At the LAK on r2SCAN geometries level, a Zn atom (bonded to 4 O; 4.00 Å from the defect) at interstitial H (charge -1; as a hydroxyl; nearest metals Ga at 2.2 Å, Ga at 2.3 Å, Ga at 2.6 Å, Zn at 2.7 Å and Ga at 2.8 Å) in a-InGaZnO₄ (cooling rate 270 K/ps) (remark: such values missed their lab check; a learned potential made the glass; metals trap two of the electrons, and in HSE06 such forms are almost never as stable as charge +1; includes a lasting rearrangement of the glass) shows a ⁶⁷Zn quadrupolar coupling constant C_Q of 37.5 MHz.